DFT results

monoclinic YLa5N6 (C2/m) by r²SCAN -> hydrostatic pressure coefficient of the energy gap -36.8 meV/GPa, theoretical ∂E_g/∂(ln V) 4.95 eV, theoretical hydrostatic deformation potential of the lowest direct gap (dE/d ln V) 4.95 eV, bulk modulus −V(∂P/∂V) 135 GPa
In2SnTe4 (I-4) by r²SCAN+rVV10 -> hydrostatic pressure coefficient of the energy gap -183 meV/GPa, theoretical ∂E_g/∂(ln V) 2.69 eV, theoretical hydrostatic deformation potential of the lowest direct gap (dE/d ln V) 5.87 eV, bulk modulus −V(∂P/∂V) 14.7 GPa